At the LAK level, a free-standing 2D crystal of AlFeP₂S₆ shows an electron affinity (EA) of 3.69 eV.
At the PBEsol level, the (010) surface of InSc$_{3}$N$_{4}$ (#12) (d$_{slab}$ = 8.0 Å) shows an electron affinity (EA) of 3.41 eV.
At the PBE level, a freestanding sheet of ScSbSTe$_{2}$ (remark: doubtful) shows an electron affinity (EA) of 3.34 eV.
At the r2SCAN level, the (0001) surface of lonsdaleite (carbon) (#194) (10.4 Å slab, dangling bonds saturated with H) shows an electron affinity (EA) of 0.41 eV.
According to HSE06@PBE, the (11$\bar{2}$0) surface of Cd$_{2}$MgPAs (#156) (d$_{slab}$ = 4.2 Å) has an electron affinity (EA) of 3.74 eV.
According to vdW-DF-cx, the (11$\bar{2}$0) surface of MgS$_{2}$ (#166) (d$_{slab}$ = 5.9 Å) has an electron affinity (EA) of 3.61 eV.
At the PBE+D3(BJ) level, a freestanding sheet of GaIn$_{3}$Te$_{2}$Se$_{2}$ (#8) (2L) (remark: doubtful) shows an electron affinity (EA) of 4.50 eV.
At the r2SCAN level, a freestanding sheet of MoWTe$_{4}$ (#8) (2L) (remark: doubtful) shows an electron affinity (EA) of 3.84 eV.